Calculations on the (011) surface plane of monoclinic Al6 Os4 Si1 Zn1 [No. 4] with r2SCAN (remark: may be polar) yield a γ_surf of 2.18 J/m^2. Calculations on the (111) surface of Ba2FeTaO6 [Fm-3m] with r2SCAN+U yield a γ_surf of 1.36 J/m^2. With r2SCAN+rVV10, we obtain for the (001) surface plane of tetragonal Be3 Hg4 Sn1 Te8 [No. 81] a γ_surf of 0.20 J/m^2. With r2SCAN+rVV10, we obtain for the (001) surface plane of orthorhombic Cl2 Dy1 La1 O2 [No. 51] a γ_surf of 0.37 J/m^2. Calculations on the (111) surface plane of tetragonal Si1 Ti1 Zr2 [No. 86] with r2SCAN yield a γ_surf of 1.84 J/m^2. With r2SCAN, we obtain for the (331) surface plane of cubic As7 B8 Sb1 [No. 216] (remark: may be polar) a γ_surf of 1.70 J/m^2. Calculations on the (103) surface of Ni3CuZn4 [P4/mmm] (no spin) with r2SCAN yield a γ_surf of 1.65 J/m^2. With r2SCAN, we obtain for the (001) surface plane of orthorhombic O4 Rh1 V1 [No. 63] a γ_surf of 1.31 J/m^2. With r2SCAN, we obtain for the (010) surface of BaSrLuH7 [C2/c] a γ_surf of 0.45 J/m^2. Calculations on the (10-2) surface plane of triclinic Ge7 Hf1 Se24 Si4 [No. 1] with r2SCAN+rVV10 (remark: may be polar) yield a γ_surf of 0.62 J/m^2. With r2SCAN, we obtain for the (331) surface of LiRuAl2 [Fm-3m] a γ_surf of 1.48 J/m^2. Calculations on the (11-20) surface plane of rhombohedral La3 Ni4 O12 [No. 167] with r2SCAN yield a γ_surf of 1.09 J/m^2. With r2SCAN, we obtain for the (0001) surface of CdGeO3 ilmenite [R-3] a γ_surf of 0.74 J/m^2. With r2SCAN, we obtain for the (11-21) surface plane of hexagonal Br3 Cu1 Pb3 Se4 Si1 [No. 173] a γ_surf of 0.27 J/m^2. With r2SCAN, we obtain for the (100) surface plane of monoclinic Ba23 F24 Hf1 N8 [No. 8] (remark: may be polar) a γ_surf of 0.35 J/m^2. With r2SCAN, we obtain for the (101) surface of Ba4SiTe2 [I-42d] a γ_surf of 0.48 J/m^2.